Simulation summary

BaCuIn3 intermetallic in No. 221 by GGA-PBEsol -> softest optical mode frequency at q = 0 (negative if unstable) -49.73 cm⁻¹
ScZn2 in P6/mmm, -3% biaxial strain in the (0001) plane by OFR2 -> calculated band gap 0.00 eV
MoPtNi2 in I-4m2 by EAM (force field) (remark: without LO-TO splitting) -> highest-frequency Γ mode without LO–TO splitting 254 cm⁻¹
NbVAl intermetallic in No. 74 by GGA-PBEsol -> ρ(300 K) 62.1 uOhm cm
YIn2AlN4 (yttrium indium aluminum nitride) in No. 6 by PET-OMAD-S (machine-learned potential) -> formation enthalpy -0.72 eV atom⁻¹
TiAl2Si2 in P-3m1 by GGA-PBEsol -> formation enthalpy -0.13 eV atom⁻¹
HfZr3Br8 in R3m by SevenNet-0+D3(BJ) (machine-learned potential) -> elastic tensor component C44 1.94 GPa, Poisson's ratio (Voigt–Reuss–Hill average) 0.342
Bi2S2BrI in Pmm2 by r2SCAN+D4 -> formation enthalpy -0.67 eV atom⁻¹